First-principles data

RPBE on r2SCAN geometries gives antimony on the niobium site in NbN (space group P-6m2) (chemical potentials bounded by the elemental phases or spontaneous vacancy formation, competing compounds not considered) (remark: not checked against measurements) a solution energy of Sb under Nb-rich conditions, relative to bulk Sb of 5.29 eV and a solution energy of Sb under N-rich conditions, relative to bulk Sb of 3.38 eV.

r2SCAN molecular dynamics predicts that the recoil ejection of Mo from the surface of bare β-Mo2N(001) (Mo atom 0.43 Å below the topmost atom, with 2 Mo-N bonds to the surface, 7.835 eV recoil along the outward surface normal, 1.44 nm² cell, 0 K, single trajectory) has a molybdenum height increase Δh at 14.6 fs of 0.56 Å, a molybdenum height increase Δh at 27.37 fs of 1.01 Å, a molybdenum height increase Δh at 44.12 fs of 1.52 Å, a molybdenum height increase Δh at 63.76 fs of 2.01 Å, a molybdenum height increase Δh at 89.03 fs of 2.50 Å and a molybdenum height increase Δh at 122.71 fs of 3.03 Å.

r2SCAN molecular dynamics predicts that the recoil ejection of HfF from the surface of reconstructed m-HfO2(001) (initially bare) with 8.5 per nm² of O→2 F substitutions (single trajectory, 6.349 eV kick to the whole HfF group along the outward normal (1 Hf-O and 5 Hf-F surface bonds, Hf 1.57 Å below the topmost atom), 1.06 nm² cell at 0 K, fragment taken as the kicked atoms with the ligands they carried, less any lost on the way) (remark: may be off, as the trajectory didn't conserve energy well) has a Δz of the departing fragment at 310.56 fs of 3.51 Å and a Δz of the departing fragment at 391.56 fs of 4.00 Å.

ωB97M-V/SMD//B3LYP-D4 gives H3O⁺-assisted hydrolysis of Ti(OH)3–OTi(OH)3 (a cluster mimicking TiO2) at the Ti–O bond in water (2 extra explicit H2O, [etchant] = 1 M, hydrolysis pathway) (remark: this method missed its lab check; the metal has fewer neighbors than in many solids, so may react far more easily than its film; the metal may hold too few waters; ωB97M-V's barriers on metals are below measured ones; forms with a further bridge, which can be much lower, were left out) a ΔE‡_elec(gas) contribution to ΔG‡ (25 °C) of 21.3 kJ/mol, a contribution of implicit solvation to the free energy of activation at 25 °C of 15.3 kJ/mol, a ZPE part of the Gibbs barrier (25 °C) of -6.3 kJ/mol, a thermal enthalpy part of the Gibbs energy barrier at 25 °C of -1.2 kJ/mol and an entropic contribution (−TΔS‡) to the Gibbs free energy of activation at 25 °C of 2.7 kJ/mol.

LDA predicts that wz-Zn0.67Mg0.33O with Ga and compensating vacancies on 8.33% and 4.17% of the cation lattice sites, respectively (no applied stress, one SQS realization with cell contents Zn26Mg16Ga4O48) (remark: not checked against measurements) has an a lattice parameter of 3.212 Å and a c-axis lattice parameter of 5.051 Å.

transition-state theory with Eckart tunneling on ωB97M-V//ωB97X-D3(BJ) gives the gas-phase reaction Mo(N(CH3)2)4 + cyclo[NHSiH2NHSiH2] → Mo(cyclo[NSiH2NHSiH2])(N(CH3)2)3 + HN(CH3)2 (second reactant: a molecular model of a silazane ring of two Si; surface modeled: silicon nitride) (remark: not checked against measurements; a structure keeps a stray imaginary mode) a log10 k at 100 °C (high-pressure limit, k in cm³ molecule⁻¹ s⁻¹) of -22.1, a log10 k at 200 °C (high-pressure limit, k in cm³ molecule⁻¹ s⁻¹) of -20.8, a log10 k at 300 °C (high-pressure limit, k in cm³ molecule⁻¹ s⁻¹) of -19.9 and a log10 k at 400 °C (high-pressure limit, k in cm³ molecule⁻¹ s⁻¹) of -19.2.

r2SCAN-D4/SMD//B3LYP-D4 predicts that the aqueous cleavage of the Ta-O bond of TaO(OH)2-OTaO(OH)2 (a cluster model of Ta2O5) by HF (4 further explicit waters, etchant at 1 mol/L, a path on which the metal first binds the new group) (remark: this method missed its lab check; the vibrations don't confirm a saddle; includes the metal's uptake of water; the metal may hold too few waters; forms with a further bridge, which can be much lower, were left out) has a ΔG‡ for Ta-O bond cleavage via TS3 measured from the separated reactants at 25 °C of -70.3 kJ/mol.

DD-PBE0 on HSE06 geometries gives technetium on the zirconium site in monoclinic ZrO2 (charge -3, spin 1, about C1 symmetry, nucleus: O with 3 Zr at 2.06 to 2.14 Å, 3.06 Å from the atom with the most spin) (remark: this charge is never the stable one; the ground state is unsure) a ¹⁷O hyperfine coupling (Axx + Ayy + Azz)/3 of -2.54 MHz, a ¹⁷O dipolar hyperfine coupling T (A∥ = a_iso + 2T) of -0.66 MHz, a quadrupolar coupling constant χ of oxygen-17 of 1.15 MHz and a spin-up minus spin-down electron count in the atom's Voronoi cell of 0.011 electrons.

HSE gives the zirconium–oxygen complex (Zr_La–O_i) in A-type La2O3 (most favourable atomic arrangement for each defect charge) (remark: not checked against measurements) a (+/-) CTL above the VBM of 1.92 eV, a pressure coefficient of ε(+1/-1) − EV of 13 meV/GPa and a pressure coefficient of the energy separation from the (+1/-1) level up to the CBM of -8 meV/GPa.

r2SCAN+rVV10 predicts that Pca2₁ ZrO2 with Al on 6.25% and Ta on 6.25% of the cation sites (lattice-matched to the polar phase's (001) plane under -2% biaxial strain, own minimum-energy orientation, cation disorder from a single Zr28Al2Ta2O64 SQS) (remark: not checked against measurements) has a total energy difference with respect to the Pca2_1 ferroelectric film of -12.9 meV per formula unit.

r2SCAN on HSE06 geometries predicts that the magnesium–potassium complex (Mg_Si–K_i) in quartz (SiO2) (space group P3221) (charge 0, spin 1/2, about C1 symmetry, nucleus: Mg with 4 O at 1.82 to 2.03 Å, part of the defect, 1.88 Å from the atom with the most spin) (remark: HSE06, which gave the structure, may spread the hole too far) has a ²⁵Mg quadrupolar coupling constant CQ of 21.6 MHz and a spin-up minus spin-down electron count in the atom's Voronoi cell of -0.007 electrons.

HSE06 on r2SCAN geometries gives a Zn atom (bonded to 4 O; 3.43 Å from the defect) at an O vacancy with one H 3.4 Å away (charge -1; as H on metal; the missing O was bonded to 3 In and 1 Zn; the metals nearest to the vacant site are In at 1.7 Å, Zn at 2.0 Å, Zn at 2.2 Å, Zn at 2.7 Å and Zn at 3.0 Å) in amorphous In-Zn-O with In:Zn = 1:3 (remark: such values missed their lab check; a learned potential made the glass; it may ionize in a larger cell; metals trap two of the electrons, and in HSE06 such forms are almost never as stable as charge +1) a C_Q(⁶⁷Zn) of -8.8 MHz.

r²SCAN gives cleavage on the (100) plane of InAs (space group F-43m) (cut between atomic planes 1.53 Å apart, with In outermost on one side and As on the other) (remark: may depend on the slab's thickness) an ideal work of separation (rigid, fully separated) of 2.995 J/m².

PBEsol ΔSCF on HSE06 geometries predicts that an O atom (bonded to 2 Si at 1.61 to 1.62 Å with an angle of 126°; 2.0 Å from the defect's centre; 5.3 Å into the amorphous SiO2 from the interface) at a Si dangling bond (backed by three O) with added F (charge 0; 4.6 Å into the amorphous SiO2 from the interface) in a stack of SiO2 on (110) silicon (remark: atoms' shifts narrowly missed their lab check; one small model of the interface) has an O 1s binding energy shift with respect to the same atom without the defect of 0.29 eV, an initial-state component of the O 1s CLS vs. the same atom in the defect-free cell of 0.17 eV and an O 1s chemical shift due to final-state effects, relative to the same atom in the defect-free system of 0.12 eV.

r2SCAN+rVV10 gives scandium-doped HfO2 in the polar Pca2_1 phase, Sc on 6.25% of cation sites with compensating V_O on 1.56% of O sites (ε = +1% (biaxial), (111) film, Hf30Sc2O63 SQS supercell, uniform P reversal, oxygen moving across the cation planes via a Pbcm structure) (remark: this method missed its lab check; real films switch at far lower fields) an intrinsic coercive field for forward switching, from the steepest slope of the energy path of 19.2 MV/cm and a theoretical intrinsic coercivity from the steepest slope of the polarization-reversal path, backward of 18.7 MV/cm.

LAK ΔSCF on r2SCAN geometries gives the nearest metal to an H on metal at interstitial H (charge -1) in a-InGaZnO (In:Ga:Zn = 2:1:1) (remark: not checked against measurements; a learned potential made the glass; some sites include a lasting rearrangement of the glass; most sites probably have a lower form) a 1σ spread of the Ga 2p core-level binding-energy shift over 8 sites where that atom is Ga of 0.33 eV.

transition-state theory on r2SCAN+rVV10 gives the reaction Ge2H5* + H* → GeH2* + GeH4(g) (elimination from an adsorbed fragment; the group's GeH3 leaves with the other site's H, and its Ge atom bonds to that site) at the two atoms of one dimer (Ge-Ge2H5 and Ge-H) on otherwise hydrogen-terminated Si(001)-2×1 surface (simulation cell of area 2.36 nm²) (remark: not checked against measurements) a log₁₀[k(400 °C)/s⁻¹] for the barrier-crossing step of -2.9, a log₁₀[k(600 °C)/s⁻¹] for the barrier-crossing step of 1.1, a log₁₀[k(800 °C)/s⁻¹] for the barrier-crossing step of 3.6 and a log₁₀[k(1000 °C)/s⁻¹] for the barrier-crossing step of 5.4.

LDA predicts that perovskite BaTiO3 ((001) film clamped to the lattice of LaNiO3, space group P4mm, pseudocubic axes a ≤ b) (remark: not checked against measurements) has a unit cell parameter a of 3.759 Å, a unit-cell dimension b of 3.759 Å, a c-axis lattice constant of 4.332 Å, a V_cell/Z of 61.21 Å^3 and a mean interoctahedral B–X–B bond angle of 168.3 °.

HSE06 on r2SCAN geometries predicts that an O atom (bonded to 2 Ga and 1 Zn; 3.00 Å from the defect) at an O vacancy holding one H (charge -1; as H on metal; the missing O was bonded to 3 Ga; nearest metals Ga at 1.8 Å, Ga at 1.8 Å, Ga at 1.9 Å, Zn at 3.6 Å and Ga at 3.6 Å) in amorphous Ga-Zn-O with Ga:Zn = 5:1 (remark: such values missed their lab check; a learned potential made the glass; metals trap two of the electrons) has a nuclear quadrupole coupling constant C_Q of ¹⁷O of 5.94 MHz.

HSE06 (partly with r2SCAN force constants) + T-matrix and Boltzmann transport gives iron on the silicon site in 3C-SiC (space group F-43m) (defect conc. 1E20/cm3, q = +2, 2 unpaired e⁻, excl. free-carrier scattering) (remark: the same calculation in r2SCAN missed its lab check on dopants that give free carriers; the defect's scattering is probably a little low; leaves out scattering by the defect's spin or reorientation; may not be converged in the phonon mesh; from a small supercell, whose images affect the defect strongly) a relative reduction in κph (300 K) of 53 % and an additional thermal resistivity at 300 K of 2.1 m K/kW.

optB88-vdW//rev-vdW-DF2 predicts that the reaction Mo(C6H6)(CO)3* + O* → Mo(cyclo[CCHCHCHCHCH])(CO)3* + OH* on Mo(110) precovered with 9.1 O per nm² (A = 1.75 nm²) (remark: the same calculation in rev-vdW-DF2 missed its lab check on clean surfaces' barriers; the barrier may be far too high, as the path may not begin at the reactant's lowest pose) has an activation energy relative to the separately adsorbed reactants of 2.93 eV.

GGA-PBEsol predicts that the band of the in-plane vibration of H bonded to three W (mixed with the up-and-down vibration of H bonded to three W; the higher in wavenumber of 2 such; one mode per cell) at the reacting site after the step EtSH → SEt* + H* (EtSH dissociates at a bond to H) on bare W(110) (1.1 nm² cell) (remark: not checked against measurements; the product may have lower forms) has an integrated IR absorption intensity per cell, polarised along the surface normal of 0.0 km/mol.

rev-vdW-DF2 gives an ordered monolayer of the amine C12H27N (R-NH2 → RNH2*, R = dodecyl) on bare wurtzite ZnO(10-10) (remark: not checked against measurements; a small difference, which magnifies errors) a reaction energy per additional molecule as coverage goes from 2.98 to 3.98 nm⁻² (negative if favourable) of -1.8 eV and a reaction energy per additional molecule as coverage goes from 3.98 to 4.47 nm⁻² (negative if favourable) of -1.6 eV.

ωB97M-V/SMD//B3LYP-D4 predicts that Si–N bond cleavage in SiF3-NHSi(CH3)3 (a cluster model of SiCN) by F⁻ in aqueous solution (3 additional explicit water molecules, 1 M etchant, associative mechanism) (remark: this method missed its lab check; ωB97M-V's Si-N barriers are far below those from measured etch rates) has a ΔE‡_elec(gas) contribution to ΔG‡ (25 °C) of 52.0 kJ/mol, a contribution of implicit solvation to the free energy of activation at 25 °C of -9.4 kJ/mol, a ZPE part of the Gibbs barrier (25 °C) of -6.0 kJ/mol, a thermal enthalpy part of the Gibbs energy barrier at 25 °C of -6.7 kJ/mol and an entropic contribution (−TΔS‡) to the Gibbs free energy of activation at 25 °C of 15.7 kJ/mol.